Compound & Symmetry & System & Theory & Remark & Result \\
\hline
CuAl2 & I4/mcm & suspended (110)-oriented film, 0.57 nm in thickness,, 5-layer slab, Al-terminated on both sides, outermost Al–Al interlayer spacing 1.35 Å before relaxation, transport along [001] at 300 K & PBEsol on rescaled r²SCAN geometries & not checked against measurements & ballistic conductance per width 6.88 G₀/nm; ballistic conductance per cross-sectional area 0.940 ×10¹⁵ S/m²; ratio to the bulk's ballistic conductance per area 0.822; ratio to the bulk's conductivity (at the same constant relaxation time) 0.495 \\
Mo & Im-3m & free-standing 0.67 nm thick (110) film, 3 atomic layers, 300 K, current along [001] & PBEsol + non-self-consistent spin-orbit coupling on rescaled r²SCAN geometries & not checked against measurements & ballistic conductance per width (Fermi level shifted by -0.2 eV) 14.9 G₀/nm; ballistic conductance per width (Fermi level shifted by -0.1 eV) 13.7 G₀/nm; ballistic conductance per width (Fermi level shifted by +0.1 eV) 13.0 G₀/nm; ballistic conductance per width (Fermi level shifted by +0.2 eV) 14.1 G₀/nm \\
Al3Sc & Pm-3m & suspended (111)-oriented film, 1.89 nm in thickness,, slab of 8 atomic layers, ordered O adlayer (3.5 atoms/nm²) on the top surface, 300 K, transport along [1-21] & PBEsol on rescaled r²SCAN geometries & not checked against measurements & ballistic conductance per width (Fermi level shifted by -0.2 eV) 9.68 G₀/nm; ballistic conductance per width (Fermi level shifted by -0.1 eV) 8.79 G₀/nm; ballistic conductance per width (Fermi level shifted by +0.1 eV) 8.24 G₀/nm; ballistic conductance per width (Fermi level shifted by +0.2 eV) 9.28 G₀/nm \\
PtAl & P213 & suspended (100)-oriented film, 1.22 nm in thickness,, 10 atomic layers, both surfaces Al/Pt-terminated and cut 0.92 Å above the next Al/Pt plane, T = 300 K, transport along the higher-conductivity in-plane <100> direction & RPBE on rescaled r²SCAN geometries & not checked against measurements & ballistic conductance per width (Fermi level shifted by -0.2 eV) 4.93 G₀/nm; ballistic conductance per width (Fermi level shifted by -0.1 eV) 5.12 G₀/nm; ballistic conductance per width (Fermi level shifted by +0.1 eV) 5.51 G₀/nm; ballistic conductance per width (Fermi level shifted by +0.2 eV) 5.81 G₀/nm \\